First-principles data

We ran GFN1-xTB (tight binding) on SiGe [P21/m] (-1.2% biaxial strain in the (001) plane) and found that its computed direct band gap is 0.244 eV.

When HfSnC2O8 [I-4m2] (at 1.5 GPa) is calculated with vdW-DF-cx, the harmonic average of the effective mass of holes over crystal directions is 2.095 mₑ.

When SnIn2AgAu4 [Pmm2, No. 25] is calculated with DFT-PBE (remark: doubtful: it includes the strain energy of another functional's geometry), the formation energy per atom is -0.12 eV/atom.

We ran PBEsol0 on rhombohedral TiBaO3 and found that its computed band gap is 4.78 eV. When TiBaO3 (perovskite) is measured, the band gap is 3.2 eV (approximate, undoped).

When perovskite CrYO3 ((100) biaxial strain, ε = +2%) is calculated with revTPSS (remark: not the ground state; doubtful: the k-points may have missed a band edge, or a crossing of bands), the electron band mass is 2.05 mₑ.

We ran GW (G0W0 from PBE) on 1T-SnSe2 [P-3m1, No. 164] (+0.5% [11-20] uniaxial strain) and found that its computed band gap is 0.78 eV. In the lab, unstrained SnSe2 (CdI2 type (C6), P-3m1) shows a band gap of 1.0 eV (indirect).

When In8TeSSe6 [P3m1, No. 156] is calculated with rev-vdW-DF2 (remark: doubtful: it includes the strain energy of another functional's geometry), the formation energy per atom is -0.48 eV/atom.

We ran rSCAN on Sn2GeSiO8 [Pmmm, No. 47] ((100) biaxial strain, ε = +1%) and found that its computed direct band gap is 1.931 eV.